First-principles data

r2SCAN predicts that Ta3Sb (#223) has a formation energy per atom of -0.16 eV atom⁻¹.
r2SCAN+rVV10 predicts that Ba3GeO4 (#31) has a calculated band gap of 2.81 eV.
Boltzmann equation in the hybrid HSE06, with Sr's mass set to 140 gives SrCeCu2O4 (#12) (temperature: 300, grain: 50, mass of: Sr, mass: 140.0) a coherence fraction κC/κL at 300 K (HSE06 phonon BTE, one element's mass changed) of 1.57 %, a proportion of heat-carrying phonon scattering due to 4-phonon interactions at 300 K (Peierls-Boltzmann equation, HSE06 hybrid functional, one element assigned a different mass) of 7.2 %, a phonon mean free path at 50% cumulative lattice thermal conductivity at 300 K (BTE, HSE06, one element's mass changed) of 103.6 nm, a HSE06 phonon BTE thermal conductivity in the a direction at 300 K with a modified mass for one atomic species of 12.75 W/(m K), a HSE06 phonon thermal conductivity in the b direction at 300 K from Boltzmann transport theory with one element's mass artificially altered of 9.12 W/(m K) and a c-axis lattice thermal conductivity κl at T = 300 K from Boltzmann transport with the HSE06 hybrid functional and a modified mass for one element of 7.92 W/(m K).
r2SCAN+rVV10 gives LiBiSnS4(101) (#126) (remark: perhaps lowered by a distortion) a γ_surf of 0.39 J m-2.
r2SCAN+rVV10 gives PdPS (#60) a volume of 18.1 A^3/atom.
In experiments on Cu2O (Pn-3m), the density is 6.1047 g/cm³ (cuprite, 299 K, X-ray density) and the cohesive energy is 1094.4 kJ/mol (298.15 K, atomisation enthalpy at 298 K). r2SCAN+rVV10 predicts that Cu2O (Pn-3m) has a density of 6.28 g cm⁻³, an energy above the convex hull of competing phases of 49 meV per atom and a cohesion energy of 4.19 eV atom⁻¹.
r2SCAN gives W3O6(BO3)2 (#147) an electronic dielectric constant of 4.92, a lowest zone-center optical phonon frequency of -114 cm⁻¹, a maximum phonon frequency ω_max at Γ (with NAC) of 1319 cm⁻¹, a maximum principal value of the tungsten Born effective charge tensor of 11.07 e and a highest principal index of refraction of 2.38.
r2SCANh gives BaCuO2 (#63) a calculated band gap of 2.48 eV.